Computed values

formula & method & remark & log10 of the rate per molecule in s⁻¹ at a co-reactant partial pressure of 100 Pa and 200 °C & log10 of the rate per molecule in s⁻¹ at a co-reactant partial pressure of 100 Pa and 300 °C & log10 of the rate per molecule in s⁻¹ at a co-reactant partial pressure of 100 Pa and 400 °C \\
\hline
the gas-phase reaction Si(NEt2)4 + HF → SiF(NEt2)3 + HNEt2 & transition-state theory on ωB97M-V//PBE0-D3(BJ) & not checked against measurements; the barrier from the reactants' complex may be much higher & -2.5 & -1.7 & -1.1 \\
gas-phase reaction WO2Cl2 + HF → WO2FCl + HCl & transition-state theory on PBE0-D3(BJ) & not checked against measurements; the barrier from the reactants' complex may be much higher & -1.9 & -1.1 & -0.5 \\
gas-phase reaction AlEt2Cl + HF → AlEt2F + HCl & transition-state theory on ωB97M(2)//PBE0-D3(BJ) & not checked against measurements; the saddle lies below the separated products; the reactants first form a complex; the barrier from the reactants' complex may be much higher & 5.9 & 5.3 & 4.9 \\
gas-phase reaction Ti(OMe)4 + HF → TiF(OMe)3 + MeOH & transition-state theory on ωB97M(2)//PBE0-D3(BJ) & not checked against measurements; the reactants first form a complex; the barrier from the reactants' complex may be much higher & 5.1 & 4.7 & 4.4 \\